Task: estimate the Tersoff (force field) result for Ge5Si3 (P3m1) (-2.4% uniaxial strain along [11-20], other dimensions held) (remark: without LO-TO splitting).
Answer: highest zone-center phonon 520 cm⁻¹